Computed values

Compound & Case & Method & Remark & Result \\
\hline
InSb (F-43m) at a substitutional Sn doping level of 4.5×10²⁰ cm⁻³ (In-site dopant fraction x = 3.12%) & periodic array of neutral dopants, at the undoped r2SCAN+rVV10 lattice, no spin-orbit coupling & HSE06 on r2SCAN geometries & not checked against measurements & root-mean-square matrix element for electron scattering by dopants, multiplied by the cell volume, at wavevector transfer 0.83 Å⁻¹ and 0.74 eV from the band edge 200 eV Å³ \\
bromine-doped cubic ZnS (space group F-43m), 3.12% S-site substitution, 8.0×10²⁰ cm⁻³ & periodic array of neutral dopants, at the undoped r2SCAN lattice, no spin-orbit coupling & TASK on r2SCAN geometries & not checked against measurements & root-mean-square matrix element for electron scattering by dopants, multiplied by the cell volume, at wavevector transfer 0.58 Å⁻¹ and 1.17 eV from the band edge 44 eV Å³ \\
P63mc 4H-SiC with 1.56% substitution of Si by O (7.6×10²⁰ cm⁻³) & periodic array of neutral dopants, site beside 4 C (hexagonal), at the undoped r2SCAN lattice, site symmetry m, no spin-orbit coupling & r2SCAN meta-GGA & not checked against measurements; another form is close in energy, and other methods may prefer it & root-mean-square matrix element for electron scattering by dopants, multiplied by the cell volume, at wavevector transfer 1.18 Å⁻¹ and 0.00 eV from the band edge 37 eV Å³ \\
2H-MoS2 (P63/mmc) with W on 4.17% of the Mo sites (7.7×10²⁰ cm⁻³) & bulk layered crystal, periodic array of neutral dopants, at the undoped r2SCAN+rVV10 lattice, no spin-orbit coupling & LAK on r2SCAN+rVV10 geometries & not checked against measurements & root-mean-square matrix element for electron scattering by dopants, multiplied by the cell volume, at wavevector transfer 1.32 Å⁻¹ and 0.00 eV from the band edge 26 eV Å³ \\
F-doped In$_{2}$O$_{3}$ (Ia-3, 4.8×10²⁰ cm⁻³, 1.04% of O sites substituted) & periodic array of neutral dopants, at the undoped r2SCAN lattice, no spin-orbit coupling & LAK on r2SCAN geometries & not checked against measurements & root-mean-square matrix element for electron scattering by dopants, multiplied by the cell volume, at wavevector transfer 0.54 Å⁻¹ and 0.99 eV from the band edge 51 eV Å³ \\
Si$_{3}$Ge:Pb (P-4m2, 12.5% of Ge sites, [Pb] = 1.5×10²¹ cm⁻³) & ordered alloy, periodic array of neutral dopants, at the undoped r2SCAN lattice, no spin-orbit coupling & HSE06 on r2SCAN geometries & not checked against measurements & root-mean-square matrix element for electron scattering by dopants, multiplied by the cell volume, at wavevector transfer 1.14 Å⁻¹ and 0.20 eV from the band edge 49 eV Å³ \\
SnO2 (P42/mnm) with I on 1.04% of the O sites (5.7×10²⁰ cm⁻³) & periodic array of neutral dopants, at the undoped r2SCAN lattice, site symmetry m, no spin-orbit coupling & r2SCAN meta-GGA & not checked against measurements; another form is close in energy, and other methods may prefer it & root-mean-square matrix element for electron scattering by dopants, multiplied by the cell volume, at wavevector transfer 0.57 Å⁻¹ and 1.07 eV from the band edge 85 eV Å³ \\
InSb (F-43m) at a substitutional Sc doping level of 4.5×10²⁰ cm⁻³ (In-site dopant fraction x = 3.12%) & periodic array of neutral dopants, at the undoped r2SCAN+rVV10 lattice, no spin-orbit coupling & r2SCAN meta-GGA & not checked against measurements & root-mean-square matrix element for electron scattering by dopants, multiplied by the cell volume, at wavevector transfer 0.83 Å⁻¹ and 0.74 eV from the band edge 130 eV Å³ \\
Zr-substituted rutile GeO$_{2}$ (P42/mnm) ([Zr] = 7.5×10²⁰ cm⁻³, 2.08% of Ge sites) & periodic array of neutral dopants, at the undoped r2SCAN lattice, no spin-orbit coupling & r2SCAN meta-GGA & not checked against measurements & root-mean-square matrix element for electron scattering by dopants, multiplied by the cell volume, at wavevector transfer 0.62 Å⁻¹ and 1.07 eV from the band edge 12 eV Å³ \\
Ce_Ga-doped α-Ga$_{2}$O$_{3}$ (R-3c) at 6.25% Ga-site occupancy (2.6×10^21 cm^-3) & periodic array of neutral dopants, at the undoped r2SCAN lattice, no spin-orbit coupling & HSE06 on r2SCAN geometries & not checked against measurements & root-mean-square matrix element for electron scattering by dopants, multiplied by the cell volume, at wavevector transfer 0.86 Å⁻¹ and 1.91 eV from the band edge 32 eV Å³ \\
crystalline BP (F-43m) containing 3.12 C_B impurities per hundred B sites (1.3×10²¹ cm⁻³) & periodic array of neutral dopants, at the undoped r2SCAN lattice, no spin-orbit coupling & LAK on r2SCAN geometries & not checked against measurements & root-mean-square matrix element for electron scattering by dopants, multiplied by the cell volume, at wavevector transfer 0.69 Å⁻¹ and 0.04 eV from the band edge 52 eV Å³ \\